Calculated properties

1. reaction Ir(Me-amd)(CO)2* → Ir(CO)2* + Me-amd* on Ir(111) precovered with 1.9 Me-amd per nm², 1.61 nm² cell, Me-amd: N,N'-dimethylacetamidinate: rev-vdW-DF2 (remark: DFT didn't follow the whole path) Ir–N distance in the transition state, breaking bond 2.26 angstrom, absolute value of the transition-state imaginary frequency, frozen slab 23 cm^-1, total net Bader charge of the adsorbed species in the TS geometry -0.54 e, ZPVE correction to the forward barrier height 0.00 eV